Within MACE-MPA-0 (machine-learned potential), AuNiBi₂ [#164] is found to have an elastic stiffness coefficient c44 of 34.47 GPa, a Poisson's ratio (Voigt–Reuss–Hill average) of 0.342, a polycrystalline longitudinal sound velocity of 3.029 km s⁻¹, a S-wave velocity of the polycrystalline material of 1.485 km s⁻¹ and a ΘD (elastic) of 174.4 K.
RbNaTa₂O₆ [#123] was studied in SevenNet-l3i5+D3(BJ) (machine-learned potential), where its elastic stiffness coefficient c44 equals 68.57 GPa, its Poisson's ratio (Voigt–Reuss–Hill average) equals 0.270, its polycrystalline longitudinal sound velocity equals 6.731 km s⁻¹, its S-wave velocity of the polycrystalline material equals 3.781 km s⁻¹ and its ΘD (elastic) equals 534.6 K.
Within MACE-MPA-0 (machine-learned potential), NiCu2Hg [P4/mmm] is found to have an elastic stiffness coefficient c44 of 66.08 GPa, a Poisson's ratio (Voigt–Reuss–Hill average) of 0.333, a polycrystalline longitudinal sound velocity of 4.026 km s⁻¹, a S-wave velocity of the polycrystalline material of 2.014 km s⁻¹ and a ΘD (elastic) of 279.6 K.
Within rev-vdW-DF2, B2NP [P-6m2] is found to have an elastic stiffness coefficient c44 of 8.95 GPa and a Poisson's ratio (Voigt–Reuss–Hill average) of 0.293.
ZrV₆N₇ [#148] was studied in PET-OMat-S (machine-learned potential), where its elastic stiffness coefficient c44 equals 18.43 GPa, its Poisson's ratio (Voigt–Reuss–Hill average) equals 0.423, its polycrystalline longitudinal sound velocity equals 6.831 km s⁻¹, its S-wave velocity of the polycrystalline material equals 2.489 km s⁻¹ and its ΘD (elastic) equals 399.2 K.
CdHgSSe [#156] was studied in DFT (PBEsol), where its elastic stiffness coefficient c44 equals 12.32 GPa, its Poisson's ratio (Voigt–Reuss–Hill average) equals 0.377, its polycrystalline longitudinal sound velocity equals 3.387 km s⁻¹, its S-wave velocity of the polycrystalline material equals 1.505 km s⁻¹ and its ΘD (elastic) equals 168.8 K.
Zr₃CN₂ [#164] was studied in SevenNet-0 (machine-learned potential), where its elastic stiffness coefficient c44 equals 125.6 GPa.
HgZnSTe [#160] was studied in Stillinger-Weber (force field), where its elastic stiffness coefficient c44 equals 20.50 GPa.
Ta₅W₂C₇ [#166] was studied in PET-OMat-S (machine-learned potential), where its elastic stiffness coefficient c44 equals 189.0 GPa, its Poisson's ratio (Voigt–Reuss–Hill average) equals 0.279, its polycrystalline longitudinal sound velocity equals 6.118 km s⁻¹, its S-wave velocity of the polycrystalline material equals 3.388 km s⁻¹ and its ΘD (elastic) equals 505.0 K.
Within PET-OMAD-S (machine-learned potential), CdZn₃S₂Se₂ [#156] is found to have an elastic stiffness coefficient c44 of 23.05 GPa.
Within MACE-MPA-0 (machine-learned potential), HfTaNb₄N₆ [#156] is found to have an elastic stiffness coefficient c44 of 120.2 GPa, a Poisson's ratio (Voigt–Reuss–Hill average) of 0.309, a polycrystalline longitudinal sound velocity of 7.646 km s⁻¹, a S-wave velocity of the polycrystalline material of 4.022 km s⁻¹ and a ΘD (elastic) of 601.2 K.
Within Stillinger-Weber (force field), HgZnSSe [R3m] is found to have an elastic stiffness coefficient c44 of 25.63 GPa.